Simulation summary

crystal & symmetry & theory & shear modulus μ [GPa] & Young's modulus [GPa] \\
\hline
NbMn$_{2}$Ni$_{9}$ & P4/mmm, tetragonal & r²SCAN & 100 & 256 \\
Sc$_{2}$Pd$_{21}$P$_{6}$ & Fm$\bar{3}$m, cubic & r²SCAN & 47 & 130 \\
Ag2Ga2Te3Se & C2 & r²SCAN+rVV10 & 17 & 46 \\
Bi$_{4}$InSe$_{7}$ & P$\bar{3}$m1, trigonal & r²SCAN+rVV10 & 14 & 37 \\
Ca2GaSi & Amm2 & r²SCAN & 39 & 93 \\
Ca$_{4}$N$_{2}$S & Cmcm, orthorhombic & r²SCAN & 41 & 104 \\
MnNi$_{6}$Al & P4/mmm, tetragonal & r²SCAN & 98 & 251 \\
Ti$_{2}$Ta$_{2}$In & R$\bar{3}$m, rhombohedral & r²SCAN & 30 & 84 \\
Hf3HgN & Cmcm & r²SCAN & 91 & 231 \\
La5CuPb3 & P63/mcm & r²SCAN & 24 & 61 \\
orthorhombic Sb$_{2}$Se$_{3}$ & - & r²SCAN+rVV10 & 14 & 36 \\
InGa$_{2}$AlO$_{6}$ & Cm, monoclinic & r²SCAN+rVV10 & 70 & 186 \\